Computed values

| formula | symmetry | system | theory | result |
|---|---|---|---|---|
| YAlTaNbO8 | P2 | +1% uniaxial strain along [010] | DFT (PBE) | longest Y–X distance (X = first-shell neighbor) 2.319 angstrom; average strain perpendicular to the loading direction -0.277 % |
| YGa2AlN4 | Pm | -2.4% biaxial strain in the (001) plane | DFT-LDA | longest Y–X distance (X = first-shell neighbor) 2.266 angstrom; out-of-plane strain normal to (001) 2.184 % |
| YPb₂TaO₆ | Amm2 | uniaxial [010] strain of +1.5% | DFT (PBE) | longest Y–X distance (X = first-shell neighbor) 2.365 angstrom; average strain perpendicular to the loading direction -0.335 % |
| ordered Y₃Ta₀.₅Nb₀.₅O₇ | C2/m | biaxially strained by -1.5% in the (010) plane | DFT (PBE) | longest Y–X distance (X = first-shell neighbor) 2.648 angstrom; out-of-plane strain normal to (010) 1.317 % |